## monoclinic gallium chromium oxide (GaCrO₃) in No. 11
r2SCAN+U+rVV10 results
maximum local magnetic moment: 2.43 μB
magnetization: 0.00 T
energy change from FM to the most stable non-FM ordering: -5 meV per magnetic atom

## LaNd2Ir in Pnma
r2SCAN+rVV10 results
remark: 4f moments left out; the magnetic order is undecided
maximum local magnetic moment: 0.05 μB
magnetization: 0.05 T
unsigned degree of spin polarisation at E_F: 8 %

## rhombohedral Y-Mn-Al compound Y₂MnAl₃ in No. 166
DFT-r2SCAN results
maximum local magnetic moment: 3.73 μB
magnetization: 0.34 T
unsigned degree of spin polarisation at E_F: 35 %
energy change from FM to the most stable non-FM ordering: 7 meV per magnetic atom

## Co16Ru47Cd in Cm
DFT-r2SCAN results
maximum local magnetic moment: 1.40 μB
magnetization: 0.00 T
unsigned degree of spin polarisation at E_F: 0.00 %

## orthorhombic titanium ruthenium oxide (TiRu₃O₈) in No. 71
DFT-r2SCAN results
remark: the magnetic order is undecided
maximum local magnetic moment: 1.03 μB
magnetization: 0.00 T
unsigned degree of spin polarisation at E_F: 0.00 %

## Ca7CrSn4Se16 in C2/m
HSEsol results
maximum local magnetic moment: 3.00 μB
magnetization: 0.04 T

## monoclinic Zn₁₆CO₁₅ in No. 8
B3LYP results
maximum local magnetic moment: 0.86 μB
magnetization: 0.00 T
energy change from FM to the most stable non-FM ordering: -3 meV per magnetic atom

## kirschsteinite (CaFeSiO₄)
r2SCAN+U results
remark: the magnetic order is undecided
maximum local magnetic moment: 3.52 μB
magnetization: 0.53 T
energy change from FM to the most stable non-FM ordering: -1 meV per magnetic atom